DFT results

At the LC-ωPBE-D3(BJ)/SMD//B3LYP-D4 level, the aqueous cleavage of the Si-H bond of Si(OSiH3)(SiH3)2-H (a cluster model of silicon's native oxide) by HF with H3O⁺ (3 further explicit waters, etchant at 1 mol/L, its parts already together, associative path) (remark: this method missed its lab check) shows a Gibbs energy ΔG of the post-reactive complex relative to the reactants at infinite separation (25 °C) of -55.5 kJ/mol.

At the rev-vdW-DF2 level, atomic nitrogen occupying a subsurface interstice of the stepped Mo(321) facet (least strongly bound atom of the N adlayer (5.4 nm⁻², 3 per cell), lowest-energy site at a depth of up to 2.15 Å, other adatoms remaining on the surface) shows a lowest of the three vibrational frequencies of N (host atoms fixed) of 458 cm^-1, a N vibrational frequency (second highest of three modes, frozen lattice) of 475 cm^-1 and a ν_max(N) (highest of 3 modes, fixed host) of 691 cm^-1.